Computed values

According to CCSD(T)//ωB97X-D3(BJ), the reaction SnF4(AsH3)(g) + e⁻ → SnF3(AsH3)⁺(g) + F(g) + 2e⁻ (remark: not checked against measurements) has a thermochemical threshold at 0 K of 12.39 eV.

At the binary-encounter-Bethe (BEB) theory on G0W0 levels//ωB97X-D3(BJ) level, gaseous TeI4 (name: tellurium tetraiodide) (remark: not checked against measurements) shows an electron-impact total ionization cross section (TICS) at 70 eV of 27.5 Å², an electron-impact total ionization cross section (TICS) at 100 eV of 24.8 Å², an electron-impact total ionization cross section (TICS) at 200 eV of 17.6 Å², an electron-impact total ionization cross section (TICS) at 500 eV of 9.51 Å² and an electron-impact total ionization cross section (TICS) at 1000 eV of 5.57 Å².

According to HSE, Os on Mg's site in MgO in Fm-3m (charge +1, spin 1/2, about D4h symmetry, nucleus: Mg with 6 O at 2.07 to 2.13 Å, 3.02 Å from the atom with the most spin, mean of 4 alike) (remark: the isotropic part lacks core polarization) has an A_iso(²⁵Mg) of -1.36 MHz and a ²⁵Mg axial hyperfine parameter b (A∥ = a + 2b) of -0.18 MHz.

At the r²SCAN level, a vanadium-on-Si substitution in 3C-carborundum in F-43m (lowest-energy configuration for each charge state) (remark: not checked against measurements) shows a V_rel (q = -1, EF = VBM) of 6.0 Å3, a defect relaxation volume in charge state -1 at EF = E_CBM of 6.4 Å3, a biaxial strain coefficient of the formation energy ((001) plane, tensile strain positive) in charge state -1, Fermi energy at the valence-band maximum of -114 meV/% and a slope of defect formation energy vs. tensile strain, uniaxial stress along [110], charge -1, Fermi level at the valence band edge of -61 meV/%.

According to rev-vdW-DF2, SiHCl3(ads) → SiHCl2(ads) + Cl(ads) on tetragonal MoSi2(112) (Si termination, Si precoverage 16.9 nm⁻²) (simulation cell of 1.24 nm² in the surface plane) (remark: this method missed its lab check on clean surfaces' barriers; the layer has a lower arrangement that the search missed; the surface itself rearranges; counts from the reactant's rearranged layer; the top may be too high, as its layer is in a higher form than the reactant's) has an Ea,app (from the gas-phase reactant) of 0.13 eV and a change in transition-state energy from the clean surface, with both energies relative to the gas of -0.04 eV.

According to RPBE//r²SCAN+rVV10, the removal of one surface atom as SiF4(g) on rearranged form of amorphous SiO2 with F, after adsorbing 4.1 HF per nm² (1.45 nm² cell) (remark: not checked against measurements; a rebuilt layer, which a real surface needn't reach; an upper bound; one patch of a glass that a learned potential made) has an E_removal (easiest site found, any ligands from the surface) of 1.19 eV.

According to optB88-vdW//rev-vdW-DF2, Hf(HN(CH3)2)(N(CH3)2)3N adsorbed on Hf/N-terminated HfN(100) (remark: the same calculation in rev-vdW-DF2 missed its lab check) has a reaction energy to form it from solid hafnium and gaseous CH4, NH3 and H2 of 0.53 eV.

At the HSE level, C on O's site next to C on O's site in HfZrO4 in Pc (polar orthorhombic phase, Hf and Zr in alternate (001) planes, charge -1, spin 1/2, on the O site with 2 Hf and 2 Zr at a mean 2.19 Å and the O site with 2 Hf and 2 Zr at a mean 2.19 Å, about C1 symmetry, nucleus: Hf with 6 O at 2.05 to 2.26 Å and 1 C at 2.33 Å, 3.57 Å from the atom with the most spin) (remark: hardly checked against measurements for such a metal; this charge is never the stable one; the orbital term is left out, and may be large; the isotropic part lacks core polarization) shows a Hf-177 isotropic HFCC of 70.4 MHz and a dipolar ¹⁷⁷Hf hyperfine coupling constant T (A∥ = a_iso + 2T) of 3.94 MHz.

According to r²SCAN, polar orthorhombic ZrO2 with Sn substituting for 6.25% of the cations ((111) film, +2% biaxial strain, Zr30Sn2O64 SQS cell, homogeneous polarization switching with polar and spacer layers interchanged) (remark: not checked against measurements; another path to the same state is lower) has an activation barrier for ferroelectric switching of 34.8 meV per formula unit.

According to r²SCAN molecular dynamics, the recoil ejection of Mo from the surface of surface obtained by adding 10.1 N atoms per nm² to bare Mo(100) (one trajectory following a 7.634 eV push of Mo directly away from the surface along its normal, 9 Mo-Mo and 4 Mo-N bonds holding it, 0.25 Å beneath the uppermost atom, 0.79 nm² cell at 0 K) has a restoring force F acting on the recoiling Mo atom at 14.73 fs of 3.02 eV/Å, a restoring force F acting on the recoiling Mo atom at 27.81 fs of 3.29 eV/Å, a restoring force F acting on the recoiling Mo atom at 47.46 fs of 3.24 eV/Å, a restoring force F acting on the recoiling Mo atom at 69.92 fs of 1.88 eV/Å, a restoring force F acting on the recoiling Mo atom at 97.99 fs of 1.01 eV/Å and a restoring force F acting on the recoiling Mo atom at 131.67 fs of 0.62 eV/Å.

At the r²SCAN level, an O atom (bonded to 2 Ga and 2 Zn; 2.74 Å from the defect) at an O vacancy holding one H (charge +1; as H on metal; the missing O was bonded to 3 Ga; nearest metals Ga at 1.8 Å, Ga at 1.9 Å, Ga at 2.5 Å, Zn at 3.4 Å and Zn at 3.6 Å) in amorphous oxide of Ga and Zn in the atomic ratio 1:2 (remark: such values missed their lab check; a learned potential made the glass; includes a lasting rearrangement of the glass) shows an electric quadrupole coupling constant C_Q of the O-17 nucleus of -3.36 MHz and a quadrupolar asymmetry parameter ηQ of 0.38.

At the r²SCAN ΔSCF on r²SCAN+rVV10 geometries level, a surface Ge atom (bonded to 3 Ge, and to W of the adsorbate; 0.5 Å below the adsorbate-free surface's top heavy atom) beside intact adsorbed WF6 on clean Ge(100)-p(2×2) with buckled dimers (areal coverage of 0.78 per square nanometer) (remark: its lab check passed, but had no case like this; partly dissociated, with a bond stretched by over 18%; a 3p hole stands in for the 3d one) shows a Ge 3d5/2 core-level binding energy (CLBE, from the surface's pre-adsorption vacuum level, aligned to one measured peak) of 33.59 eV, a XPS chemical shift of Ge 3d5/2 from the substrate component of -0.21 eV, a ΔBE_initial(Ge 3d5/2) vs. substrate peak of -0.21 eV and a final-state (screening) contribution to the Ge 3d5/2 binding energy shift from the substrate line of 0.00 eV.

According to ωB97M-V//ωB97X-D3(BJ), the gas-phase abstraction Sc(Me-amd)3 + CH3 → Sc(CH3NC(CH2)NCH3)(Me-amd)2 + CH4 (Me-amd: N,N'-dimethylacetamidinate) has an Eckart-barrier tunneling enhancement factor at the highest saddle point at 100 °C of 9.6, an Eckart-barrier tunneling enhancement factor at the highest saddle point at 200 °C of 3.8, an Eckart-barrier tunneling enhancement factor at the highest saddle point at 300 °C of 2.4 and an Eckart-barrier tunneling enhancement factor at the highest saddle point at 400 °C of 1.9.

At the G0W0@ωB97X-D3(BJ)//ωB97X-D3(BJ) level, gaseous AlH(NMe2)2 (name: bis(dimethylamido)hydridoaluminium) (remark: not checked against measurements) shows an ionisation energy of occupied level 8, counted from the highest, degenerate levels grouped of 13.8 eV, an ionisation energy of occupied level 9, counted from the highest, degenerate levels grouped of 14.9 eV, an ionisation energy of occupied level 10, counted from the highest, degenerate levels grouped of 15.2 eV, an ionisation energy of occupied level 11, counted from the highest, degenerate levels grouped of 15.4 eV, an ionisation energy of occupied level 12, counted from the highest, degenerate levels grouped of 15.7 eV and an ionisation energy of occupied level 13, counted from the highest, degenerate levels grouped of 16.5 eV.

According to rev-vdW-DF2, the band of the S-C stretch of CH2 bonded to C and S (one mode per cell) at the reacting site after the step EtSH → SEt* + H* (EtSH dissociates at a bond to H) on bare Ru(0001) (1.0 nm² cell) (remark: the product may have lower forms) has a mean bond length ⟨r⟩ of the stretching bonds of 1.853 Å.

According to HSE06 on r²SCAN geometries, an In atom (bonded to 7 O at 2.10 to 2.44 Å) in amorphous oxide of In and Ga in the atomic ratio 2:1 (undefected host, quenched structure no. 8) (remark: such values missed their lab check, which had only other elements; a learned potential made the glass) has a ¹¹⁵In quadrupolar coupling constant C_Q of -205 MHz.

According to r²SCAN+rVV10 on rescaled r²SCAN geometries, H trapped at a vacancy of Ta in Ta4N5 in I4/m (remark: not checked against measurements) has a common logarithm of the vacancy content per matrix atom that puts half of the H in H–vacancy complexes at 100 °C of -16.6, a common logarithm of the vacancy content per matrix atom that puts half of the H in H–vacancy complexes at 400 °C of -9.4 and a common logarithm of the vacancy content per matrix atom that puts half of the H in H–vacancy complexes at 800 °C of -6.1.

At the r²SCAN level, the Zn_Ga–F_N pair in gallium mononitride (net charge -1 e) (remark: such values missed their lab check) shows a defect-induced change in the 1s binding energy of one nitrogen atom 2.5 Å from the center of the defect (initial-state model, relative to the perfect crystal) of -0.95 eV, a defect-induced change in the 1s binding energy of one nitrogen atom 2.7 Å from the center of the defect (initial-state model, relative to the perfect crystal) of -0.67 eV, a defect-induced change in the 1s binding energy of one nitrogen atom 2.8 Å from the center of the defect (initial-state model, relative to the perfect crystal) of -0.61 eV, a defect-induced change in the 1s binding energy of one nitrogen atom 2.9 Å from the center of the defect (initial-state model, relative to the perfect crystal) of -0.42 eV, a defect-induced change in the 1s binding energy of one nitrogen atom 3.0 Å from the center of the defect (initial-state model, relative to the perfect crystal) of -0.44 eV and a defect-induced change in the 1s binding energy of one nitrogen atom 3.6 Å from the center of the defect (initial-state model, relative to the perfect crystal) of -0.27 eV.

According to TASK, a near-interface V_O–S defect in the o-Hf0.5Zr0.5O2(100)/a-SiO2 stack (0.3 Å deep in the o-phase Hf0.5Zr0.5O2, relative to interface 1) (remark: one site in one model; a metastable level in HSE06; the same calculation in HSE06 missed its lab check) has a CTL (+2/+1) relative to the o-Hf0.5Zr0.5O2 VBM of 2.37 eV and a CTL (+1/0) relative to the o-Hf0.5Zr0.5O2 VBM of 1.64 eV.

At the optB86b-vdW level, an antiparallel bilayer of GaSe-type InS on SnSe2 midway between AbC AccA and AbC BaaB stacking (sites labeled bottom to top, uppercase for anions and lowercase for cations, strained to the same lattice parameter) (remark: not checked against measurements; sensitive to the choice of valence shells) shows an energy relative to AbC AccA stacking of 18.64 meV per unit cell and a vdW gap d_vdW (atomic plane to atomic plane) of 3.129 Å.

At the HSE06 on r²SCAN+rVV10 geometries level, antipolar orthorhombic (Pbca) HfO2 doped with 6.25 cat.% Sn (film constrained in plane to the (001) net of the polar phase, biaxially strained by +2%, own lowest-energy orientation, alloy modeled by one Hf30Sn2O64 SQS) (remark: not checked against measurements) shows an energy referenced to the polar Pca21 film of -5.1 meV per formula unit.

At the HSE06 at r²SCAN's lattice level, Mg on In's site next to O on P's site in zinc-blende InP in F-43m (charge 0, C3v symmetry, local vibrational mode: the 3rd highest of 4, shared by the defect's Mg and O, in a phonon gap) (remark: its lab check passed, but had no case like this) shows a harmonic vibrational frequency (64-site supercell, single k-point) of 214 1/cm.

At the PBEsol on HSE06 geometries level, the V_O–Hf_Al pair in θ-aluminum(III) oxide (charge 0, spin 1/2, on the Al site with 6 O at a mean 1.93 Å and the O site with 3 Al at a mean 1.79 Å, about Cs symmetry, nucleus: Al with 3 O at 1.78 to 1.83 Å, 2.86 Å from the atom with the most spin, mean of 2 alike) (remark: the isotropic part lacks core polarization) shows a ²⁷Al Fermi contact coupling A_iso of 220 MHz and a ²⁷Al anisotropic hyperfine constant b (A∥ = a + 2b) of 13.9 MHz.

At the HSE level, a near-interface V_Ga for SiO2 on polar-face GaN (interface 1: Ga-polar GaN(0001) against SiO2, site 6.0 Å into GaN with 4 N neighbours) (remark: one site in one model; the defect moves or rebonds away from this site) shows a total spin magnetization in charge state +1 of 0.00 μ_B and a d_min(N–N) across the vacancy, q = +1 of 1.51 Å.